[r²SCAN+U] CoPtGa2O6 (Pbcn): calculated bandgap = 2.19 eV
[r²SCAN+rVV10] monoclinic Ir₂PdS₄ (P2₁/c): calculated bandgap = 0.96 eV
[DFT-r2SCAN] cubic GeS₄Sr₂ (Fd3̄m): calculated bandgap = 0.52 eV
[HSE06+D3] FeSc2TaS6 (P-31m): calculated bandgap = 0.15 eV
[DFT-HSE06] monoclinic Mg₂SSi₂Te₅ (P2): calculated bandgap = 1.71 eV
[DD-RSH-CAM] orthorhombic AlPO₄ (aluminum phosphate) (Fmmm): calculated bandgap = 7.79 eV [measured: AlPO4 (phase not stated): optical gap 8.1 eV]
[r²SCAN+U] monoclinic F₄NiPd (P2₁/c): calculated bandgap = 1.90 eV
[DFT-r2SCAN] orthorhombic AuGaO₅Si (Cmcm): calculated bandgap = 2.27 eV